DFT results

layered hexagonal (held flat) GaN with Sc on 33.3% of the cation sites, clamped to the wurtzite phase's (0001) plane at +1% biaxial strain, one quasi-random Ga32Sc16N48 cell by r2SCAN+rVV10 => average Bader charge of Ga 1.68 e, average Bader charge of Sc 1.88 e, average Bader charge of N -1.75 e
Yb-doped zinc-blende GaN (25% of cations replaced), σ = 0, single SQS configuration, Ga₃₆Yb₁₂N₄₈ by r2SCAN+rVV10 => average Bader charge of Ga 1.62 e, average Bader charge of Yb 1.91 e, average Bader charge of N -1.69 e
wurtzite GaN with Y on 16.7% of the cation sites, (0001) film at -3% biaxial strain, one quasi-random Ga40Y8N48 cell by r2SCAN+rVV10 => average Bader charge of Ga 1.65 e, average Bader charge of Y 1.98 e, average Bader charge of N -1.70 e
wurtzite GaN with La on 33.3% of the cation sites, (0001) film at +2% biaxial strain, one quasi-random Ga32La16N48 cell by r2SCAN+rVV10 => average Bader charge of Ga 1.58 e, average Bader charge of La 1.84 e, average Bader charge of N -1.66 e
Ga-doped zinc-blende Al₀.₆₇Sc₀.₃₃N (33.3% of cations replaced), σ = 0, single SQS configuration, Sc₁₆Al₁₆Ga₁₆N₄₈ by r2SCAN+rVV10 => average Bader charge of Ga 1.61 e, average Bader charge of Sc 1.87 e, average Bader charge of Al 2.48 e, average Bader charge of N -1.99 e
wurtzite-type GaN with magnesium substituted on 37.5% and tungsten on 12.5% of the cation sites, σ = 0, single SQS configuration, Ga₂₄Mg₁₈W₆N₄₈ by r2SCAN+rVV10 => average Bader charge of Ga 1.64 e, average Bader charge of Mg 1.70 e, average Bader charge of W 2.46 e, average Bader charge of N -1.76 e
random zinc-blende Ga0.25Al0.75As alloy by r2SCAN => average Bader charge of Ga 0.78 e, average Bader charge of Al 2.11 e, average Bader charge of As -1.78 e
layered hexagonal (held flat) GaN with Gd on 16.7% of the cation sites, clamped to the wurtzite phase's (0001) plane at +2% biaxial strain, one quasi-random Ga40Gd8N48 cell by r2SCAN+rVV10 => average Bader charge of Ga 1.66 e, average Bader charge of Gd 1.90 e, average Bader charge of N -1.70 e
(Zn, Ta) co-doped layered hexagonal GaN with 16.7% Zn and 8.33% Ta on the cation sites, layers held flat, σ = 0, single SQS configuration, Ga₃₆Zn₈Ta₄N₄₈ by r2SCAN+rVV10 => average Bader charge of Ga 1.70 e, average Bader charge of Zn 1.15 e, average Bader charge of Ta 2.55 e, average Bader charge of N -1.68 e
Nd-doped wurtzite GaN with Nd on 25% of cation sites, σ = 0, single SQS configuration, Ga₃₆Nd₁₂N₄₈ by r2SCAN+rVV10 => average Bader charge of Ga 1.62 e, average Bader charge of Nd 1.88 e, average Bader charge of N -1.68 e
polar Pca2₁ Hf₀.₅Zr₀.₅O₂ containing Ga on 6.25% of cation sites together with compensating O-site vacancies on 1.56% of O sites, in-plane lattice fixed to the polar phase's (111) plane at +1% biaxial strain, most stable orientation of this phase, one Hf₁₅Zr₁₅Ga₂O₆₃ special quasirandom structure by r2SCAN+rVV10 => average Bader charge of Ga 2.00 e, average Bader charge of Hf 2.73 e, average Bader charge of Zr 2.69 e, average Bader charge of O -1.35 e
layered hexagonal (held flat) GaN with Lu on 33.3% of the cation sites, stress-free, one quasi-random Ga32Lu16N48 cell by r2SCAN+rVV10 => average Bader charge of Ga 1.65 e, average Bader charge of Lu 1.95 e, average Bader charge of N -1.75 e
Sc-doped wurtzite GaN with Sc on 8.33% of cation sites, (0001) film, -2% epitaxial strain, one Ga₄₄Sc₄N₄₈ SQS supercell by r2SCAN+rVV10 => average Bader charge of Ga 1.67 e, average Bader charge of Sc 1.89 e, average Bader charge of N -1.69 e
wurtzite GaN with substitutional Zn (8.33% of cations) and substitutional O (8.33% of anions), σ = 0, single SQS configuration, Ga₄₄Zn₄N₄₄O₄ by r2SCAN+rVV10 => average Bader charge of Ga 1.68 e, average Bader charge of Zn 1.15 e, average Bader charge of N -1.66 e, average Bader charge of O -1.34 e
tetragonal (P42/nmc) ZrO2 with Ga on 6.25% of the cation sites and compensating vacancies on 1.56% of the O sites, clamped to the polar phase's (001) plane at -3% biaxial strain, in its own lowest orientation, one quasi-random Zr30Ga2O63 cell by r2SCAN+rVV10 => average Bader charge of Ga 2.00 e, average Bader charge of Zr 2.69 e, average Bader charge of O -1.34 e
GaN, layered hexagonal, buckling suppressed by constraint, Y dopant on 33.3% of cation sites, epitaxially strained to the (0001) plane of the wurtzite phase at -3% biaxial strain, single Ga₃₂Y₁₆N₄₈ SQS by r2SCAN+rVV10 => average Bader charge of Ga 1.57 e, average Bader charge of Y 2.00 e, average Bader charge of N -1.72 e
w-Ga₀.₇₅Sc₀.₂₅N with mutually compensating cation and nitrogen vacancies (2.08% and 2.08% of the respective sublattices), σ = 0, single SQS configuration, Ga₃₅Sc₁₂N₄₇ by r2SCAN+rVV10 => average Bader charge of Ga 1.64 e, average Bader charge of Sc 1.89 e, average Bader charge of N -1.70 e
In-doped wurtzite GaN with In on 33.3% of cation sites, (0001) film, -2% epitaxial strain, one Ga₃₂In₁₆N₄₈ SQS supercell by r2SCAN+rVV10 => average Bader charge of Ga 1.66 e, average Bader charge of In 1.57 e, average Bader charge of N -1.63 e
rock-salt Ga₀.₇₅Sc₀.₂₅N doped with 8.33 at.% Gd (cation basis), σ = 0, single SQS configuration, Ga₃₂Sc₁₂Gd₄N₄₈ by r2SCAN+rVV10 => average Bader charge of Ga 1.67 e, average Bader charge of Sc 1.92 e, average Bader charge of Gd 1.92 e, average Bader charge of N -1.75 e
wurtzite-type GaN with calcium substituted on 16.7% and zirconium on 16.7% of the cation sites, σ = 0, single SQS configuration, Ga₃₂Ca₈Zr₈N₄₈ by r2SCAN+rVV10 => average Bader charge of Ga 1.63 e, average Bader charge of Ca 1.45 e, average Bader charge of Zr 2.27 e, average Bader charge of N -1.71 e
wurtzite-type GaN with beryllium substituted on 16.7% and tin on 16.7% of the cation sites, σ = 0, single SQS configuration, Ga₃₂Be₈Sn₈N₄₈ by r2SCAN+rVV10 => average Bader charge of Ga 1.65 e, average Bader charge of Be 1.73 e, average Bader charge of Sn 2.03 e, average Bader charge of N -1.73 e
Sc-doped wurtzite GaN with Sc on 41.7% of cation sites, (0001) film, +2% epitaxial strain, one Ga₂₈Sc₂₀N₄₈ SQS supercell by r2SCAN+rVV10 => average Bader charge of Ga 1.63 e, average Bader charge of Sc 1.90 e, average Bader charge of N -1.74 e
zinc and silicon co-doped GaN, rocksalt phase, at 25% and 25% of the cation sites, respectively, σ = 0, single SQS configuration, Ga₂₄Zn₁₂Si₁₂N₄₈ by r2SCAN+rVV10 => average Bader charge of Ga 1.74 e, average Bader charge of Si 3.11 e, average Bader charge of Zn 1.21 e, average Bader charge of N -1.95 e
Lu-doped wurtzite GaN with Lu on 50% of cation sites, σ = 0, single SQS configuration, Ga₂₄Lu₂₄N₄₈ by r2SCAN+rVV10 => average Bader charge of Ga 1.61 e, average Bader charge of Lu 1.94 e, average Bader charge of N -1.77 e